Pd₄Al₃Ga₃ (space group Pm, #6), Pm chemical order, 50% hetero-pairs; PET-OMAD-S (machine-learned potential); mean atomic volume 15.9 A^3/atom